Simulation summary

| compound | case | theory | remark | lower bound on log₁₀(r_TiN(100)/r_SiO2) at 150 °C | lower bound on log₁₀(r_TiN(100)/r_SiO2) at 250 °C | lower bound on log₁₀(r_TiN(100)/r_SiO2) at 350 °C | upper limit of the common logarithm of the ratio of the uptake rate on the (100) surface of TiN to that on SiO2 at 150 °C | upper limit of the common logarithm of the ratio of the uptake rate on the (100) surface of TiN to that on SiO2 at 250 °C | upper limit of the common logarithm of the ratio of the uptake rate on the (100) surface of TiN to that on SiO2 at 350 °C |
|---|---|---|---|---|---|---|---|---|---|
| bare TiN(100) vs. a-SiO2, σ(OH) = 4.1 nm⁻² | initial uptake of RuO4 after the inhibitor butanethiol (100 Pa; a layer with a one-molecule gap in each cell wherever it stays), partial pressure of the precursor: 10 Pa | transition-state theory on r2SCAN+rVV10 (no better than guessing on published processes) | this method missed its lab check on sticking probabilities; first steps on ideal surfaces, not a film's selectivity; one patch of a glass that a learned potential made; the limits are for a further step that takes 1 s or no time; the slab has a lower form; this approach missed its lab check on selectivity; uptake on TiN(100) is rough | 11.1 | 9.3 | 8.0 | 23.1 | 21.3 | 20.0 |